{"formula": "RuO3* → RuO2* + O* on Ru(0001) precovered with 9.8 O/nm²", "case": "slab cell with a surface area of 1.02 nm²", "xc": "harmonic transition-state theory on rev-vdW-DF2", "remark": "this method missed its lab check on clean surfaces' barriers", "base-10 logarithm of the forward reaction rate constant in s⁻¹ at 200 °C": 8.7, "base-10 logarithm of the forward reaction rate constant in s⁻¹ at 300 °C": 9.5, "base-10 logarithm of the forward reaction rate constant in s⁻¹ at 400 °C": 10.1, "log10 of the reverse rate constant in s⁻¹ at 300 °C, per site at unit coverages": 6.7}
{"formula": "polar orthorhombic (Pca21) Hf0.5Zr0.5O2 with Al on 6.25% of the cation sites and compensating vacancies on 1.56% of the O sites", "case": "(001) film at -2% biaxial strain, one quasi-random Hf15Zr15Al2O63 cell", "xc": "r²SCAN+rVV10", "average QTAIM atomic charge of Al [e]": 2.60, "average QTAIM atomic charge of Hf [e]": 2.72, "average QTAIM atomic charge of Zr [e]": 2.68, "average QTAIM atomic charge of O [e]": -1.37}
{"formula": "clean W(110)", "case": "reaction [S]* + Si2Cl6 → Cl* + [S]Si(SiCl3)Cl2* at a full inhibitor layer of butanethiol (bound by BuSH → C4H9* + S* + ½ H2; 2.7 per nm²), in-plane cell area 1.48 nm²", "xc": "rev-vdW-DF2//r²SCAN+rVV10", "remark": "not checked against measurements", "ΔE_rxn (separated reactants → adsorbed products) [eV]": -0.08}
{"formula": "elementary step CF3CHO* + * → CF3CO* + H* on Ir(111)", "xc": "harmonic transition-state theory on rev-vdW-DF2", "remark": "this method missed its lab check on barriers; the saddle is mainly another motion than the bond's breaking", "base-10 logarithm of the forward reaction rate constant in s⁻¹ at 200 °C": 11.1, "base-10 logarithm of the forward reaction rate constant in s⁻¹ at 300 °C": 11.3, "base-10 logarithm of the forward reaction rate constant in s⁻¹ at 400 °C": 11.4, "log10 of the reverse rate constant in s⁻¹ at 300 °C, per site at unit coverages": 5.3, "log10 γ at 300 °C, γ = reaction probability per gas-surface collision": 0.0}
{"formula": "NH3 on H-terminated Si(110), all top-layer Si dangling bonds capped by H", "case": "0.80 intact molecules per nm²", "xc": "ωB97M-V//r²SCAN+rVV10", "remark": "not checked against measurements", "adsorption energy E_ads (negative = exothermic) [eV]": -0.18}
{"formula": "gaseous Al(CH3CH(CH2)CH3)2(N(CH3)2)", "xc": "PBE0-D3(BJ)", "center-to-ligand Al-C distance [Å]": 1.973, "center-to-ligand Al-N distance [Å]": 1.783, "IAO partial charge of the central Al atom [e]": 1.06, "Bader charge on the central Al [e]": 2.31}
{"formula": "aqueous conversion of [CdCl2(OH)(H2O)2]⁻ (trigonal bipyramidal, singlet) to [CdCl2(OH)]⁻ (trigonal planar, singlet)", "case": "water gained or lost referenced to the liquid", "xc": "LC-ωPBE-D3(BJ)/SMD//B3LYP-D4 with no outer waters", "remark": "not checked against measurements", "ΔG°(25 °C) [kJ mol⁻¹]": -6.0}
{"formula": "β-Si3N4", "case": "Ti(Si), ground-state structure at each charge state q", "xc": "hybrid DFT (HSE06)", "remark": "the supercell may bias an open shell's anisotropy; a charge isn't stable at this strain; not checked against measurements", "Fermi level above E_V at which the stable charge state changes between -1 and -2, with -2% biaxial strain in the (001) plane [eV]": 5.491}
{"formula": "α-cristobalite SiO2(101) terminated by 4.9 non-geminal single silanol groups per nm²", "case": "reaction O-MoCl4* + H2O → O-MoCl3(OH)* + HCl (co-reactant's ligand exchange; following O-H* + MoCl5 → O-MoCl4* + HCl; the grafted Mo is bonded to one O of the surface), in-plane supercell area 1.63 nm²", "xc": "HSE06-D3(BJ)//r²SCAN+rVV10", "remark": "not checked against measurements", "reactant adsorption energy (negative if bound) [eV]": -0.98, "energy of the separated products relative to the separated reactants [eV]": 0.22, "reaction energy ΔE, separated reactants → separated products, at the most favorable site found [eV]": 0.06, "energy of the adsorbed products relative to the separated reactants, before desorption [eV]": -0.27, "desorption energy of the volatile product [eV]": 0.49}
{"formula": "the gas-phase dissociation IrCp(PH3)⁺ → Ir(PH3)⁺ + Cp", "xc": "ωB97M-V//ωB97X-D3(BJ)", "remark": "not checked against measurements", "dissociation energy at 0 K [eV]": 4.34}
{"formula": "cubic Pt", "sg": "Fm-3m", "case": "Fe on Pt's site at the intrinsic stacking fault on (111)", "xc": "DFT (r2SCAN)", "remark": "this method probably overstates the magnetism", "QTAIM charge of Fe in the site adjacent to the fault plane [e]": 1.06, "nearest-neighbor distance of Fe on the site nearest the fault plane [Å]": 2.745, "iron Bader net charge away from the fault (bulk-like site) [e]": 1.06, "shortest interatomic distance to Fe at a site far from the fault [Å]": 2.734, "ΔV_rel at a site remote from the fault plane [Å³]": -2.2}
{"formula": "gas-phase dissociation BMe(NEtMe) → B(NEtMe) + CH3", "xc": "ωB97M-V//ωB97X-D3(BJ)", "remark": "not checked against measurements", "ΔE_diss(0 K) [eV]": 2.82}
{"formula": "amorphous indium gallium zinc oxide with an atomic ratio of In:Ga:Zn = 10:1:1", "case": "O atom (bonded to 4 In; 3.92 Å from the defect) at interstitial H (charge -1; as H on metal; nearest metals In at 1.8 Å, In at 1.8 Å, In at 3.2 Å, In at 3.3 Å and In at 3.5 Å)", "xc": "LAK on r²SCAN geometries", "remark": "such values missed their lab check; a learned potential made the glass; usually not the lowest form at this charge; includes a lasting rearrangement of the glass", "¹⁷O NMR quadrupolar coupling parameter C_Q [MHz]": 2.87}
{"formula": "the reaction N2H4* → NH2NH* + H* on Mo(110) precovered with 1.1 PhEt per nm²", "case": "1.75 nm² cell, PhEt: ethylbenzene", "xc": "harmonic transition-state theory on rev-vdW-DF2", "remark": "this method missed its lab check on clean surfaces' barriers; any barrier to entering the layer is left out", "log10 of the unblocked reaction probability per gas-surface encounter at 300 °C (no blocking by the layer)": 0.0}
{"formula": "gaseous As(vinyl)", "case": "name: vinylarsenic", "xc": "binary-encounter-Bethe (BEB) theory on Hartree-Fock orbitals with an ωB97M-V threshold", "remark": "not checked against measurements", "total electron-impact ionization cross section at 70 eV [Å²]": 8.80, "total electron-impact ionization cross section at 100 eV [Å²]": 8.27, "total electron-impact ionization cross section at 200 eV [Å²]": 6.25, "total electron-impact ionization cross section at 500 eV [Å²]": 3.53, "total electron-impact ionization cross section at 1000 eV [Å²]": 2.11}
{"formula": "diamond-cubic Ge", "sg": "Fd-3m", "case": "interstitial Ni, neutral", "xc": "PBEsol (partly with r²SCAN force constants) + T-matrix and Boltzmann transport", "remark": "the same calculation in r2SCAN missed its lab check; the host's gap nearly or wholly closes in this functional; rough, as an atom is too loosely held to be harmonic; sensitive to a small gap between the defect's levels", "lattice contribution to the thermal conductivity at room temperature with 1 × 10¹⁷ defects per cm³ [W/mK]": 49.9, "lattice thermal conductivity at room temperature for a defect concentration of 1 × 10¹⁸ cm⁻³ [W/mK]": 49.5, "lattice heat conductivity for 1 × 10¹⁹ defects per cubic centimeter at room temperature [W/mK]": 46.7, "phononic thermal conductivity at room temperature with 1 × 10²⁰ defects per cubic centimeter [W/mK]": 35.0, "phonon heat conductivity for 1 × 10²¹ defects per cubic centimeter at room temperature [W/mK]": 18.4}